{"compound": "CdCaS2O8", "space_group": "Amm2, orthorhombic", "system": "uniaxial strain ∥ [100]: +1.2%", "method": "HSE06@PBE", "computed direct band gap [eV]": 6.010}
{"compound": "sinoite (Si2N2O)", "method": "PBE0@PBE", "computed direct band gap [eV]": 7.143}